1. monostrontium ruthenate (I4/mcm), Y_Ru center, 1 of 8 replaced: HISS total spin moment m_s of the cell 15 μB, largest on-site spin moment 1.762 μB
2. Cd2Hg8S5Se5 (Cm), Sb substituting for Se (site 2 of 5), 10% Sb: TM (remark: doubtful) total spin moment m_s of the cell 0.121 μB, largest on-site spin moment 0.025 μB
3. SrAl2P2 (P6_3/mmc), Pb_Al center, 1 of 12 replaced: DFT (LDA) (remark: doubtful) total spin moment m_s of the cell 0.250 μB, largest on-site spin moment 0.016 μB
4. PuTe2 (P4/nmm), neutral Te vacancy (5-fold site), 24-atom cell: DFT-HSE06 total spin moment m_s of the cell 41.86 μB, largest on-site spin moment 5.181 μB
5. Mg3VO4 (Pm-3m), Mo_V center, 1 of 4 replaced: DFT-PBEsol total spin moment m_s of the cell 0.960 μB, largest on-site spin moment 2.422 μB
6. quadruple perovskite CaCu3Mn4O12, Sb_Mn center, 1 of 8 replaced: r2SCAN+rVV10 (remark: doubtful: the run may have ended in a false, metastable or unconverged electronic or spin state) total spin moment m_s of the cell 27.95 μB
7. H6AlO4I (C2/c), Te_I center, 1 of 4 replaced: DFT-r2SCAN total spin moment m_s of the cell 1 μB, largest on-site spin moment 0.448 μB
8. In2Ga2AlN5 (Cm), C substituting for N (next to 2 Ga and 2 In), 1 in 25: r2SCAN+D3(BJ) total spin moment m_s of the cell 1 μB, largest on-site spin moment 0.389 μB